Computed values

Q: What does rev-vdW-DF2 give for Ge substituting for Al in In2AlGaTe4 [P3m1] (1 in 4) (remark: doubtful: the moment doesn't fit the electron count, so bands are partly filled on this k-mesh)?
A: The total magnetic moment per cell is 0.557 Bohr magnetons and the largest atomic spin magnetic moment is 0.081 Bohr magnetons.

Task: estimate the PBE+D3(BJ) result for iodine replacing selenium (site 1 of 4) in WMoS2Se2 [P3m1] (site fraction 1/12).
Answer: lattice constant a 3.214 Å, cell length c 25.12 Å, mean distance between the dopant and its 3 nearest neighbours 2.751 Å and volume change per atom 1.035 %

Task: estimate the PBE+D3 result for LaLuO3 [P3m1] (remark: doubtful).
Answer: electron effective mass 0.98 m0

Q: What does revTPSS give for nitrogen replacing carbon (next to 1 Si and 3 Ti) in TiSiC2 [P3m1] (-1.5% biaxial strain in the (0001) plane (indexed on the ordered cell), 1 in 16) (remark: doubtful: it includes the strain energy of another functional's geometry)?
A: The substitution energy E_sub is -2.33 eV.

Task: estimate the PET-OMAD-S+D3(BJ) (machine-learned potential) result for a two-dimensional (2D) nanosheet of WMoS2Te2 [Cm] (2-layer slab).
Answer: cleavage energy E_cl 1.13 J m-2

Q: What does DFT-PBEsol give for Ga5AlP5N [Cm]?
A: The ΔE_f is -0.40 eV per atom.

Q: What does DFT-PBEsol give for a neutral Ta vacancy (8-fold site) in hexagonal Ta5Si3 [P63/mcm] (32-atom cell, Ta-rich)?
A: The formation energy is 1.97 eV.

Task: estimate the DFT (r2SCAN) result for Ti4Si3Ge [Fmmm].
Answer: lattice constant a 7.282 Å, lattice constant b 7.599 Å and cell length c 8.556 Å